DFT results

Ag$_2$AuBi (F-43m) by DFT (PBE) => heat of formation 0.1 eV per atom
In$_4$AlSbAs$_6$ (C222) by PET-OMAD-S (machine-learned potential) => heat of formation -0.1 eV per atom
Sb2AlP3 (P-3m1) by PET-OMat-S (machine-learned potential) => heat of formation 0.0 eV per atom
Pd2Si (P-62m) by DFT (LDA) (remark: doubtful: it includes the strain energy of another functional's geometry) => heat of formation -0.8 eV per atom; vs measured: formation enthalpy = -240.2 kJ/mol
KPdS$_6$I (P312) by BLYP (remark: doubtful: it includes the strain energy of another functional's geometry) => heat of formation 0.2 eV per atom
PbSi$_4$C$_7$ (P-6) by PBE+D3(BJ) => heat of formation 0.6 eV per atom
Sc$_2$TiGeO$_7$ (Cmc2$_1$) by SevenNet-l3i5+D3(BJ) (machine-learned potential) => heat of formation -2.8 eV per atom
MoSbBr (P-6m2) by PET-MAD-S 1.6 (machine-learned potential) (remark: doubtful: it includes the strain energy of another functional's geometry) => heat of formation 0.1 eV per atom